Computed values

| Compound | Functional | r(Ru···F) of the scissile bond in the transition structure [Å] | ν‡ (magnitude of the imaginary frequency, fixed slab) [cm-1] | net charge on the adsorbate at the saddle point (Bader partitioning) [e] | ZPE correction to the forward barrier [eV] |
|---|---|---|---|---|---|
| loss of one F atom from adsorbed RuF2 to the Al/Ru-terminated RuAl(110) surface, leaving RuF* and F* | rev-vdW-DF2 | 2.77 | 182 | -1.56 | -0.04 |